crystal; case; method; remark; result
(2×1)-reconstructed Si(100) with one Cl on every dimer atom after Cl→F exchange of 3.4 per nm²; reaction Cl(surface) + HF(g) → F(surface) + HCl(g), cell area 1.18 nm²; r2SCAN+rVV10; this method missed its lab check on metals; "mean differential reaction energy over the range from zero to this coverage -0.18 eV; average reaction energy from 1.7 per nm² to this coverage -0.18 eV"
clean Cu(110) surface after uptake of 1.4 O atoms/nm²; reaction O(g) → O(surface), cell area 0.72 nm²; rev-vdW-DF2//r2SCAN+rVV10; r2SCAN+rVV10 missed its lab check; mean differential reaction energy over the range from zero to this coverage -4.73 eV
initially bare Si0.5Ge0.5(100), with buckled dimers (p(2×2)), after adsorbing 1.6 F per nm²; reaction HF(g) → F(surface) + 1/2 H2(g), cell area 1.23 nm²; HSE06//r2SCAN+rVV10; "r2SCAN+rVV10 missed its lab check on metals; one random arrangement of the alloy"; mean differential reaction energy over the range from zero to this coverage -1.60 eV
clean Al(100) surface after uptake of 25.1 F atoms/nm²; reaction HF(g) → F(surface) + 1/2 H2(g), cell area 1.27 nm²; r2SCAN+rVV10; "this method missed its lab check; a rebuilt layer, which a real surface needn't reach"; mean differential reaction energy over the range from zero to this coverage -2.20 eV
originally bare a-HfO₂ slab with 7.5 S atoms/nm² substituted on O sites; reaction O(surface) + H2S(g) → S(surface) + H2O(g), cell area 1.20 nm²; rev-vdW-DF2//r2SCAN+rVV10; "not checked against measurements; a rebuilt layer, which a real surface needn't reach; one patch of a glass that a learned potential made; the slab may be too thin"; "mean differential reaction energy over the range from zero to this coverage 0.39 eV; average reaction energy from 5.0 per nm² to this coverage 0.81 eV"
initially clean (101̄0) surface of AlN after 1.1 N per nm² have each been replaced by 3 Cl; reaction N(surface) + 3/2 Cl2(g) → 3 Cl(surface) + 1/2 N2(g), cell area 0.93 nm²; RPBE//r2SCAN+rVV10; not checked against measurements; mean differential reaction energy over the range from zero to this coverage -6.20 eV
(101̄0)-oriented β-phase Si₃N₄, starting from a bare surface, with 4.5 adsorbed Cl per square nanometer; reaction HCl(g) → Cl(surface) + 1/2 H2(g), cell area 1.32 nm²; r2SCAN+rVV10; "not checked against measurements; a rebuilt layer, which a real surface needn't reach"; mean differential reaction energy over the range from zero to this coverage -1.67 eV